DFT results

- SrPS₄ (P1̄): r2SCAN directionally averaged hole effective mass (harmonic mean) 0.903 m_0
- Y₂CBrCl (P1): r2SCAN+D3(BJ) (remark: doubtful) directionally averaged hole effective mass (harmonic mean) 1.163 m_0
- Zn3HgV4O14 (C2): PBEsol directionally averaged hole effective mass (harmonic mean) 2.298 m_0, median of the energy distribution of optical transitions 5.192 eV
- Zn₅HgS₆ (P1): LDA directionally averaged hole effective mass (harmonic mean) 0.524 m_0
- ordered TiSe₀.₅S₂.₅ (Pm): r2SCAN+D3(BJ) (remark: doubtful) directionally averaged hole effective mass (harmonic mean) 0.899 m_0
- Sb₂SnSe₅ (P1): MS-B86bl (remark: doubtful) directionally averaged hole effective mass (harmonic mean) 1.051 m_0
- BeZn₃S₄ (P4̄3m): SCAN+rVV10 directionally averaged hole effective mass (harmonic mean) 0.473 m_0
- Pt₂SSe₂Te (P2₁), 2D form, 2 layers: r2SCAN+rVV10 directionally averaged hole effective mass (harmonic mean) 0.883 m_0
- Ba₄H₄Se₄I₃Br (Cm): PBEsol+D3(BJ) directionally averaged hole effective mass (harmonic mean) 2.157 m_0
- W2SeTe3 (Pmc21): HSE06 (remark: doubtful) directionally averaged hole effective mass (harmonic mean) 1.047 m_0
- Sr₃STeSe (P2/m): GLLB-SC directionally averaged hole effective mass (harmonic mean) 0.554 m_0
- Pb4SnSSe4 (R3m): r2SCAN (remark: doubtful) directionally averaged hole effective mass (harmonic mean) 0.115 m_0
- MgAl₂Se₄ (R3̄m), 2D form, 2 layers: r2SCAN+D4 directionally averaged hole effective mass (harmonic mean) 0.596 m_0
- YAgTe₂ (P3̄m1): PBEsol (remark: doubtful: the gap is so narrow that the bands may be inverted) directionally averaged hole effective mass (harmonic mean) 0.192 m_0
- Sr₂Y₂Au₂SeS₅ (Pm): PBEsol (remark: doubtful) directionally averaged hole effective mass (harmonic mean) 0.695 m_0
- ScInAl₂N₄ (C2/m): r2SCAN (remark: doubtful) directionally averaged hole effective mass (harmonic mean) 0.570 m_0
- Sr₂MgBiP (Cmc2₁): rMGGAC directionally averaged hole effective mass (harmonic mean) 0.428 m_0
- Na₅AsO₄Te (P4/nmm): HSE06 (remark: doubtful) directionally averaged hole effective mass (harmonic mean) 1.735 m_0
- Lu2CCl2 (R-3m), sheet, 2 layers: r2SCAN directionally averaged hole effective mass (harmonic mean) 0.783 m_0
- KICl₂ (P6₃/mmc): SCAN+rVV10 directionally averaged hole effective mass (harmonic mean) 1.890 m_0
- Sr₂Ca₂SbBiO (I4mm): PBEsol directionally averaged hole effective mass (harmonic mean) 0.223 m_0, shear modulus (VRH average) 32.18 GPa, VRH-averaged elastic modulus E 78.59 GPa, C11 94.57 GPa, C12 30.75 GPa
- MgAs₂ (Pna2₁): GLLB-SC directionally averaged hole effective mass (harmonic mean) 0.974 m_0
- Ag₂CdP₂S₆ (C2/c): rVV10 (remark: doubtful) directionally averaged hole effective mass (harmonic mean) 1.192 m_0
- ordered SnS₀.₄Se₁.₆ (C2/m): r2SCAN+D3(BJ) (remark: doubtful) directionally averaged hole effective mass (harmonic mean) 0.901 m_0
- SnGe₂SiS₈ (P2): r2SCAN (remark: doubtful) directionally averaged hole effective mass (harmonic mean) 1.417 m_0
- Ca₄GeTe₅ (I4): r2SCAN directionally averaged hole effective mass (harmonic mean) 0.728 m_0
- CaSnP2O8 (C2/m): AK13 (remark: doubtful) directionally averaged hole effective mass (harmonic mean) 2.429 m_0
- AcZnPO (P4/nmm): r2SCAN directionally averaged hole effective mass (harmonic mean) 0.414 m_0
- Ca₃MgMo₄O₁₆ (C2): PBEsol (remark: doubtful) directionally averaged hole effective mass (harmonic mean) 3.003 m_0
- orange HgI₂ (I4₁/amd), 2D form, 1 layer: r2SCAN+D3(BJ) directionally averaged hole effective mass (harmonic mean) 0.740 m_0
- CsRbAs₃ (Fmmm): r2SCAN directionally averaged hole effective mass (harmonic mean) 0.582 m_0
- InAl3P2SbAs (Cm): rSCAN directionally averaged hole effective mass (harmonic mean) 0.253 m_0